{"compound": "half-Heusler ScNiBi", "space_group": "F-43m", "system": "(100) surface, no spin", "method": "r2SCAN", "surface energy [J/m^2]": 1.33}
{"compound": "O8 Si2 V3", "space_group": "P2_1/c, #14", "method": "HSE06", "calculated E_g (direct) [eV]": 1.71, "mass per unit volume [g cm⁻³]": 3.94, "formation energy with respect to competing phases [meV/atom]": 55}
{"compound": "Al1 Cu4 La1", "space_group": "Cmmm, #65", "method": "r2SCAN", "G [GPa]": 44, "elastic modulus (E) [GPa]": 115}
{"compound": "Sc3InS6", "space_group": "R3", "method": "a photovoltaic cell's simulation (drift-diffusion, with HSE06's gap and AMSET on r2SCAN's bands)", "light-to-electricity conversion efficiency under the lamp [%]": 0.97, "FF under lamp light [%]": 80, "short-circuit responsivity under the lamp spectrum [mA/W]": 10, "Voc (lamp illumination) [V]": 1.19}
{"compound": "NaCl-type thorium monocarbide", "observed": "bulk modulus = 109 GPa", "method": "r2SCAN", "B_0 [GPa]": 139}
{"compound": "MgGa2SnN4", "space_group": "I-42m", "method": "r2SCAN", "mass per unit volume [g cm⁻³]": 5.59, "formation energy with respect to competing phases [meV/atom]": 44, "cohesive energy [eV atom⁻¹]": 4.26}
{"compound": "As1 In1 S3", "space_group": "Cmc2_1, #36", "method": "rev-vdW-DF2", "average volume per atom [Å3/atom]": 21.9}
{"compound": "Be1 Mg1 Se2", "space_group": "I-42d, #122", "method": "r2SCAN+rVV10", "G [GPa]": 30, "elastic modulus (E) [GPa]": 77}
{"compound": "N3 Ti4 Zn1", "space_group": "P6_3/mmc, #194", "method": "PBEsol+DMFT at 600 K, paramagnetic", "ratio of the DMFT effective mass to the band mass": 1.18, "DMFT electronic specific heat coefficient per formula unit [mJ/(mol K²)]": 12.4, "equal-time local moment from DMFT [μ_B]": 1.557, "long-time local moment from DMFT [μ_B]": 0.14, "DMFT bandgap E_g in the PM phase [eV]": 0.0}
{"compound": "CuFeO3", "space_group": "P212121", "method": "r2SCAN+U+rVV10", "G [GPa]": 69, "elastic modulus (E) [GPa]": 176}
{"compound": "As7 Cu9 Mn3 Nd2", "space_group": "P-6, #174", "method": "r2SCAN+DMFT at 600 K with a fixed double counting", "remark": "4f levels left out; 4f moments left out", "smaller of the magnetic-ion shares of the valence and conduction band edge states in DMFT, taken as 0 when no gap exists or a wide band sets it [%]": 0.00, "average long-lived magnetic moment of the Mn atoms from DMFT [μ_B]": 3.88}
{"compound": "Ni7 Si1", "space_group": "Fm-3m, #225", "method": "r2SCAN", "mass per unit volume [g cm⁻³]": 8.68, "formation energy with respect to competing phases [meV/atom]": 20, "cohesive energy [eV atom⁻¹]": 4.85, "DOS at the Fermi level [per eV per atom]": 0.85}
{"compound": "C2 F6 Te2", "space_group": "P2_1/c, #14", "system": "(012) surface plane", "method": "r2SCAN+D4", "surface energy [J/m^2]": 0.09}
{"compound": "Al1 Na1 P1", "space_group": "P-3m1, #164", "system": "(0001) surface plane", "method": "r2SCAN", "E_vac − E_VBM [eV]": 2.35}
{"compound": "CsMgBr3", "space_group": "P63/mmc", "method": "r2SCAN+rVV10", "B_0 [GPa]": 18}
{"compound": "Ca1 F6 Ir1", "space_group": "R-3, #148", "method": "r2SCAN+rVV10", "B_0 [GPa]": 27}
{"compound": "ZrTaP", "space_group": "Pnma", "system": "(103) surface", "method": "r2SCAN+rVV10", "surface energy [J/m^2]": 2.61}
{"compound": "yttrium nitrate", "space_group": "P2_1/c, #14", "method": "r2SCAN", "mass per unit volume [g cm⁻³]": 2.75, "formation energy with respect to competing phases [meV/atom]": -100, "cohesive energy [eV atom⁻¹]": 4.42}
{"compound": "TlOH·H2O", "space_group": "Cmc2_1, #36", "method": "HSE06", "calculated E_gap [eV]": 4.05}
{"compound": "Mg11 Mn2 O13", "space_group": "Immm, #71", "method": "r2SCAN+U", "mass per unit volume [g cm⁻³]": 3.90, "formation energy with respect to competing phases [meV/atom]": 13}
{"compound": "IrSb", "space_group": "P63/mmc", "method": "r2SCAN", "mass per unit volume [g cm⁻³]": 13.34, "formation energy with respect to competing phases [meV/atom]": 95, "cohesive energy [eV atom⁻¹]": 5.07, "DOS at the Fermi level [per eV per atom]": 0.45}
{"compound": "Al1 O3 Si1", "space_group": "P-31m, #162", "method": "r2SCAN+rVV10", "G [GPa]": 97, "elastic modulus (E) [GPa]": 243}
{"compound": "Cu1 Li1 O1", "space_group": "I4/mmm, #139", "method": "r2SCAN", "net spin moment [μ_B/atom]": 0.00}
{"compound": "barium tetraborate", "space_group": "Pnma, #62", "method": "derived from r2SCAN and from diffusion Monte Carlo on cohesion (with LDA's fixed nodes)", "cohesive energy per unit volume from diffusion Monte Carlo [eV/Å³]": 0.749}